When an O atom (neighbours Ga at 1.91 Å (which has 5 O), Zn at 1.99 Å (4 O), In at 2.01 Å (5 O)) in amorphous InGaZnO4 (defect-free, quenched sample 2, 1 eV broadening, energy scale calibrated to ZnO's measured peak) is calculated with r2SCAN with a full core hole (remark: such values missed their lab check; a learned potential made the glass), the photon energy at which the O K-edge absorption cross section first reaches 0.25 Mb is 531.24 eV, the centroid energy of the O K-edge absorption spectrum between 528 and 548 eV is 538.44 eV, the oxygen K-edge absorption peak energy (1st of 3 peaks) is 535.8 eV, the energy of the 2nd of 3 maxima in the oxygen K-edge X-ray absorption spectrum is 540.8 eV and the E$_{peak}$ (O K-edge absorption, peak 3 of 3) is 543.1 eV.